Calculated properties

compound; space group; system; functional; remark; result
clean AlN(10-10); -; reaction Mg (adatom) + Al (top layer) → Mg (top layer) + Al (adatom) (incorporation of an adatom), 1.23 nm² cell; r²SCAN+rVV10; -; "Bader charge of the Mg atom (as an adatom) 0.95 e; Bader charge of the Mg atom (in the top layer) 1.70 e"
tetragonal BaTiO₃; -; Mg dopant on a Ba site; r²SCAN; the perfect host is probably unstable at 0 K; "Bader charge of the Mg atom in charge state +2 1.78 e; Bader charge of the Mg atom in charge state 0 1.77 e"
MgF2(110); -; top Mg atom (originally bonded to 5 F) carrying 1 TMEDA (TMEDA = tetramethylethylenediamine), 1.58 nm² cell; r²SCAN+rVV10; -; "q_Bader(Mg) 1.79 e; total Bader charge of the ligands 0.06 e; outward displacement of the Mg atom 0.26 Å; shortest Mg–surface bond length 1.98 Å; residual coordination number of the Mg atom to the surface 5"
MgCl₂(101̄4) surface; -; top Mg atom (originally bonded to 5 Cl) carrying 1 CF3COO (the surface has 1 Cl fewer), 1.56 nm² cell; r²SCAN+rVV10; -; "q_Bader(Mg) 1.75 e; total Bader charge of the ligands -0.95 e; outward displacement of the Mg atom 0.05 Å; shortest Mg–surface bond length 2.37 Å; residual coordination number of the Mg atom to the surface 4"
HfZrO₄; P1̄; Mg dopant on a Hf site, an ordered alloy; r²SCAN; this charge state isn't settled; Bader charge of the Mg atom in charge state +1 1.77 e
B-Ta₂O₅; -; Mg dopant on a Ta site; r²SCAN; this charge state isn't settled; "Bader charge of the Mg atom in charge state +1 1.78 e; Bader charge of the Mg atom in charge state 0 1.77 e; Bader charge of the Mg atom in charge state -3 1.77 e"
β-Si₃N₄; -; interstitial Mg; r²SCAN; -; "Bader charge of the Mg atom in charge state +2 1.74 e; Bader charge of the Mg atom in charge state +1 1.30 e; Bader charge of the Mg atom in charge state 0 1.73 e"
α-GeTe; R3m; interstitial Mg; r²SCAN+rVV10; -; "Bader charge of the Mg atom in charge state +2 1.63 e; Bader charge of the Mg atom in charge state 0 1.61 e"